{"formula": "CInTiV", "sg": "P6₃mc", "xc": "r2SCAN+rVV10", "volume [Å³/atom]": 14.0}
{"formula": "Mo₂Ta₃W", "sg": "P4/mmm", "xc": "DFT-HSE06", "remark": "doubtful: it includes the strain energy of another functional's geometry", "heat of formation [eV per atom]": -0.17}
{"formula": "ClH₂HoO₂", "sg": "P2₁/m", "xc": "HLE17", "highest spin magnetic moment among all atomic sites [μ_B]": 3.719}
{"formula": "B₄LaRu₄", "sg": "P4₂/n", "case": "Ca-for-La substitution (CaLa), 1 in 4", "xc": "DFT-PBEsol", "substitution energy [eV]": 1.11}
{"formula": "C₅Ta₂W₃", "sg": "P6̄m2", "case": "Nb-for-Ta substitution (NbTa), 25% Nb", "xc": "DFT-r2SCAN", "a-axis lattice constant [angstrom]": 2.960, "lattice constant c [angstrom]": 14.27, "mean dopant–neighbour distance over the 6 closest atoms [angstrom]": 2.266, "per-atom volume change ΔV/V0 [%]": 0.062}
{"formula": "HfSe₈Ti₂Zr", "case": "Br-for-Se substitution (BrSe) (next to 2 Ti and 1 Zr) in a sheet, 1 in 32", "xc": "rev-vdW-DF2", "vacuum work function [eV]": 5.35}
{"formula": "CuSe₂Y", "sg": "P2₁/c", "case": "La-for-Y substitution (LaY), 1 in 8", "xc": "DFT-HSE06", "theoretical max. energy gap near EF [eV]": 1.788, "theoretical HOMO-LUMO gap [eV]": 1.788}
{"formula": "AgHg₂InTe₄", "sg": "I4̄2m", "case": "Cd-for-Hg substitution (CdHg), 1 in 8", "xc": "DFT-HSE06", "substitution energy [eV]": -0.62}
{"formula": "Co₄Zn", "sg": "I4/m", "xc": "DFT-HSE06", "remark": "doubtful: it includes the strain energy of another functional's geometry", "heat of formation [eV per atom]": -0.07}
{"formula": "IrNb", "sg": "Pmma", "xc": "DFT-r2SCAN", "a-axis lattice constant [angstrom]": 13.73, "cell length b [angstrom]": 2.860, "lattice constant c [angstrom]": 4.847}
{"formula": "IrO2", "sg": "P42/mnm", "case": "Y substituting for Ir, 1 in 8", "xc": "rSCAN", "remark": "doubtful: it includes the strain energy of another functional's geometry", "substitution energy [eV]": -5.79}
{"formula": "Ga₂In₂PSb₃", "sg": "P3m1", "case": "(112̄0)-oriented surface, 10.8 Å film", "xc": "DFT-HSE06", "ionisation energy [eV]": 5.03}
{"formula": "AlAu₅Mn", "sg": "P4/mmm", "case": "Co-for-Mn substitution (CoMn), 1 in 4", "xc": "SevenNet-0 (machine-learned potential)", "substitution energy [eV]": 1.36}
{"formula": "KRhTe2", "sg": "P-3m1", "case": "(10-10) surface, 7.1 Å film", "xc": "PBEsol+DMFT", "theoretical energy band gap [eV]": 0.00}
{"formula": "Al4N2PAs", "sg": "P3m1", "case": "(11-20) surface, 3.5 Å film", "xc": "DFT (LDA)", "remark": "doubtful: it includes the strain energy of another functional's geometry", "surface energy [J/m^2]": 0.44}
{"formula": "Bi₃Se₃Te", "sg": "P2₁/m", "xc": "DFT-PBEsol", "remark": "without LO-TO splitting", "maximum zone-center phonon frequency (no LO-TO splitting) [cm^-1]": 162}
{"formula": "FeSn2", "sg": "Fmmm", "case": "Si substituting for Sn (site 2 of 2), 1 in 24", "xc": "DFT-r2SCAN", "average DOS within approximately ±0.4 eV of the Fermi level [states/eV per atom]": 0.365, "total spin magnetic moment of the cell [μ_B]": 0.000, "highest spin magnetic moment among all atomic sites [μ_B]": 2.255}
{"formula": "GaRuSr", "sg": "P4/nmm", "case": "(101)-oriented surface, 7.5 Å film", "xc": "HSEsol", "theoretical energy band gap [eV]": 0.00}
{"formula": "Zr3O", "sg": "R-3c", "xc": "mBEEF", "average DOS within approximately ±0.4 eV of the Fermi level [states/eV per atom]": 0.538}
{"formula": "C₃Cr₂N₅Ti₆", "sg": "P1", "xc": "DFT-PBEsol", "average DOS within approximately ±0.4 eV of the Fermi level [states/eV per atom]": 0.357, "DOS spin polarization near EF [%]": -1.04, "highest spin magnetic moment among all atomic sites [μ_B]": 1.681}
{"formula": "Na3SmBr6", "sg": "R-3", "xc": "MACE-MPA-0 (machine-learned potential)", "volume [Å³/atom]": 33.8}
{"formula": "ScZrRuAg", "sg": "P4mm", "xc": "PET-OMat-S (machine-learned potential)", "heat of formation [eV per atom]": -0.41}
{"formula": "CuRhSi₂Zr", "sg": "I4̄m2", "case": "(100)-oriented surface, 5.6 Å film", "xc": "SG4", "vacuum work function [eV]": 4.37}
{"formula": "CoFe₆", "sg": "R3̄m", "xc": "DFT-PBEsol", "total magnetic moment per atom [Bohr magnetons per atom]": 2.23}